r2SCAN shifted to the HSE06 gap gives KNaBa$_2$(BO$_3$)$_2$ (C2/m, #12) a n(0) of 1.70, a high-frequency dielectric constant ε$_∞$ of 2.88, a RI at 589 nm of 1.72, a static electronic birefringence of 0.037, a double refraction for 589 nm light of 0.039 and a reciprocal dispersive power of 56.
r2SCAN meta-GGA gives CaY$_2$Zn$_6$ (P6/mmm, #191) a shear modulus of 38.1 GPa, a Young's modulus of 95.3 GPa, a Poisson's coefficient ν of 0.25, a theoretical density of 5.56 g/cc, a bulk modulus under hydrostatic loading of 61.3 GPa and a universal anisotropy factor A$_U$ of 0.49.
r2SCAN meta-GGA predicts that Ba$_2$CaCu$_2$ZnO$_6$ (P4/mmm, #123) has a nearest-neighbour bond length d(Zn–O) of 1.75 Å, a nearest-neighbour bond length d(Cu–O) of 1.93 Å, a nearest-neighbour bond length d(Ca–O) of 2.48 Å and a nearest-neighbour bond length d(Ba–O) of 2.72 Å.
r2SCAN meta-GGA gives YNi2Ge (R-3m) a 4d-projected electron count per Y site in the occupied bands of 2.0, an occupied Y 4d band center relative to the Fermi level of -2.58 eV, a 3d-projected electron count per Ni site in the occupied bands of 8.9, an occupied Ni 3d band center relative to the Fermi level of -2.11 eV, a 4s-projected electron count per Ge site in the occupied bands of 1.4 and an occupied Ge 4s band center relative to the Fermi level of -9.79 eV.
r2SCAN+rVV10 gives Ba2ZnN (Pnma) a spectral width of the hyperbolic regime of 0.00 eV and a ⟨ε$_2$^inter⟩ (800–2500 nm) of 11.
r2SCAN shifted to the HSE06 gap predicts that ThAg$_2$P$_2$ (P$\bar{3}$m1, #164) has an index of refraction at 589 nm for light polarized perpendicular to the c-axis of 5.54 and a refractive index for 589 nm light polarised parallel to the c-axis of 5.91.
r2SCAN meta-GGA gives CrRuIr$_2$ (P4/mmm, #123) an Im ε$_{inter}$ at ħω = 3 eV of 32 and an Im ε$_{inter}$ at ħω = 5 eV of 6.7.
r2SCAN meta-GGA predicts that FrBrF$_2$ (R$\bar{3}$m, #166) has an ab-plane effective electron mass of 1.4 m_e and an effective mass of electrons along the crystallographic c axis of 0.98 m_e.
r2SCAN meta-GGA gives BaNi$_2$As$_4$ (I4/mmm, #139) a 4p-projected electron count per As site in the occupied bands of 3.7 and an occupied As 4p band center relative to the Fermi level of -3.99 eV.
r2SCAN shifted to the HSE06 gap gives K$_2$EuBe$_2$F$_8$ (R$\bar{3}$m, #166) a n(0) of 1.44, a high-frequency dielectric constant ε$_∞$ of 2.07, a RI at 589 nm of 1.45, a static electronic birefringence of 0.005, a double refraction for 589 nm light of 0.004 and a reciprocal dispersive power of 69.
r2SCAN meta-GGA predicts that Sc3Rh2IrSn3 (P-62m) has a bulk modulus of 130 GPa.
r2SCAN meta-GGA predicts that tetragonal Rh$_2$PrSi$_2$ (#139) has a real dielectric function ε$_1$(633 nm) of -2.2 and an imaginary permittivity ε″ at 633 nm of 16.
r2SCAN meta-GGA gives Nb2VIr (Ama2) an average Nb Bader charge of 0.76 e, an average V Bader charge of 0.80 e and an average Ir Bader charge of -2.31 e.
HSE06 hybrid DFT gives Li$_2$PdTeO$_6$ (Pnn2, #34) a calculated smallest direct gap of 3.18 eV, a calculated energy gap including spin-orbit interaction of 3.19 eV and a calculated smallest direct gap including spin–orbit coupling (SOC) of 3.19 eV.
r2SCAN meta-GGA predicts that Ca$_2$AgIn (P4/mmm, #123) has an Im ε$_{inter}$ at ħω = 0.5 eV of 45, an Im ε$_{inter}$ at ħω = 0.75 eV of 22, an Im ε$_{inter}$ at ħω = 1 eV of 8.8, an Im ε$_{inter}$ at ħω = 1.25 eV of 6.0, an Im ε$_{inter}$ at ħω = 1.5 eV of 5.6 and an Im ε$_{inter}$ at ħω = 2 eV of 7.2.
HSE06 hybrid DFT predicts that Ba$_3$Ti$_2$S$_7$ (I4/mmm, #139) has a calculated smallest direct gap of 0.82 eV, a calculated energy gap including spin-orbit interaction of 0.58 eV and a calculated smallest direct gap including spin–orbit coupling (SOC) of 0.76 eV.